DFT results

With r²SCAN with HSE06 band edges, we obtain for an Al-on-Ru antisite (Al_Ru) in Ru3Al2Si3 [#2] (atomic position 2i: 0.37, 0.03, 0.23) (remark: further charges may be stable) a (0/+) charge transition level above the VBM of 0.45 eV and a (0/+) charge transition level below the CBM of 0.15 eV.
Calculations on the H–H complex (H_i–H_i) in sinoite (Si2N2O) with PBE0 yield a (0/2+) charge transition level above the VBM of 2.15 eV.
Calculations on a Dy-for-Cd substitution (Dy_Cd) in CdZnSe2 [#115] with DFT-HSE06 (remark: 4f levels left out) yield a (0/+) charge transition level above the VBM of 1.82 eV and a (0/+) charge transition level below the CBM of 0.02 eV.
With DFT-HSE06, we obtain for a Ca interstitial (Ca_i) in cubic perovskite CsCaF3 a (+/2+) charge transition level above the VBM of 7.84 eV and a (+/2+) charge transition level below the CBM of 1.40 eV.